When Pd3Ni2 (C2/c) is calculated with HSE06 hybrid DFT (remark: doubtful: the cells may be in different spin or electronic states, so their differences needn't come from the stated change), the electronic density of states near the Fermi level (within about 0.4 eV) is 0.387 states/eV per atom, the spin polarization ratio near the Fermi energy is -45.49 % and the maximum local spin moment is 1.448 Bohr magnetons.